Calculated properties

chalcopyrite copper aluminum sulfide [I-42d, No. 122], titanium on the aluminum site, 1 in 8
functional: r²SCAN
net μ_spin per cell: 1 μB
maximum local spin moment: 0.831 μB

HgMnO3 [R-3, No. 148], neutral mercury vacancy, 40-atom cell
functional: LDA+U
net μ_spin per cell: 1.902 μB
maximum local spin moment: 2.849 μB

NaCaLaF6 [P3, No. 143], hafnium on the lanthanum site, 1 in 6
functional: r²SCAN+D3(BJ)
remark: doubtful: the cell isn't fully relaxed
net μ_spin per cell: 1 μB
maximum local spin moment: 0.189 μB

tetragonal silicon disulfide, zinc on the silicon site, 1 in 8
functional: rSCAN
net μ_spin per cell: 2 μB
maximum local spin moment: 0.224 μB

gamma-silicon nitride, rhodium on the silicon site (4-fold site), 16.7% Rh
functional: PBEsol
remark: doubtful
net μ_spin per cell: 0.200 μB
maximum local spin moment: 0.096 μB

Ca3MnNiO6 [R-3c, No. 167], neutral manganese vacancy, 44-atom cell
functional: PBEsol+SOC
remark: not the ground state; doubtful: the moment doesn't fit the electron count, so bands are partly filled on this k-mesh
net μ_spin per cell: 14.28 μB
maximum local spin moment: 2.501 μB
max. abs. orbital moment on a single atom: 0.104 μB

Na3LuCl6 [R3, No. 146], neutral chlorine vacancy (site 1 of 2), 30-atom cell
functional: PBEsol
net μ_spin per cell: 1 μB
maximum local spin moment: 0.103 μB

ilmenite-type zinc metasilicate [R-3, No. 148], tantalum on the zinc site, 1 in 8
functional: LDA
net μ_spin per cell: 2.926 μB
maximum local spin moment: 1.685 μB

GdCuOSe [P4/nmm, No. 129], arsenic on the selenium site, 1 in 8
functional: PBEsol
remark: doubtful
net μ_spin per cell: 55.67 μB
maximum local spin moment: 6.830 μB

2H beta-gallium(II) selenide, boron on the selenium site, 1 in 16
functional: vdW-DF
remark: doubtful: the moment doesn't fit the electron count, so bands are partly filled on this k-mesh
net μ_spin per cell: 0.746 μB
maximum local spin moment: 0.105 μB

FeGa3 (iron trigallide) [P4_2/mnm, No. 136], tantalum on the iron site, 1 in 8
functional: r²SCAN
remark: doubtful
net μ_spin per cell: 1 μB
maximum local spin moment: 1.337 μB

ordered BeZnS1.6Te0.4 [Cm, No. 8], gold on the zinc site (site 3 of 5), 1 in 10
functional: RS-DDH
remark: doubtful
net μ_spin per cell: 0.000 μB
maximum local spin moment: 0.123 μB

MgLa2TiO6 [P2_1/c, No. 14], silicon on the oxygen site (site 3 of 3), 1 in 24
functional: r²SCAN+D3(BJ)
net μ_spin per cell: 2 μB
maximum local spin moment: 0.615 μB

RbAuI4O12 [C2, No. 5], molybdenum on the iodine site (site 1 of 2), 1 in 8
functional: LDA
net μ_spin per cell: 1 μB
maximum local spin moment: 0.359 μB

ordered Ga0.875Al0.125As [R3, No. 146], titanium on the gallium site (site 3 of 3), 1 in 14
functional: r²SCAN
net μ_spin per cell: 0.926 μB
maximum local spin moment: 0.720 μB

Bi2Se3O10 [C2/c, No. 15], bromine on the selenium site (4-fold site), 1 in 6
functional: r²SCAN+rVV10
net μ_spin per cell: 1 μB
maximum local spin moment: 0.086 μB

VMoO5 (vanadyl molybdate) [P4/n, No. 85], iron on the vanadium site, 1 in 4
functional: r²SCAN
net μ_spin per cell: 7 μB
maximum local spin moment: 3.736 μB

Al2TaNbO8 [Cm], neutral Al vacancy (site 1 of 2), 36-atom cell
functional: PBEsol
net μ_spin per cell: 3 μB
maximum local spin moment: 0.447 μB

Al2SiO5 [Pnnm, No. 58], nickel on the aluminum site (6-fold site), 1 in 8
functional: AM05
net μ_spin per cell: 1 μB
maximum local spin moment: 0.754 μB

KFeO2 (potassium ferrite) [I-42d, No. 122], rubidium on the potassium site, 1 in 8
functional: r²SCAN+rVV10
net μ_spin per cell: 0.000 μB
maximum local spin moment: 3.633 μB

In2Si2O7 [C2/m], C substituting for O (site 3 of 3), 1 in 28
functional: HLE16
net μ_spin per cell: 2 μB
maximum local spin moment: 0.963 μB

ordered Cd0.5Zn0.5O [R3m, No. 160], neutral zinc vacancy (site 2 of 2), 32-atom cell
functional: N12
net μ_spin per cell: 1.998 μB
maximum local spin moment: 0.404 μB

Mn2TiCrTe6 [R3, No. 146], neutral manganese vacancy (next to 1 Cr and 6 Te), 30-atom cell
functional: HSE06
net μ_spin per cell: 10.83 μB
maximum local spin moment: 4.523 μB

Ba3MoO6 [C2/m, No. 12], phosphorus on the oxygen site (4-fold site), 1 in 18
functional: r²SCAN
net μ_spin per cell: 1 μB
maximum local spin moment: 0.514 μB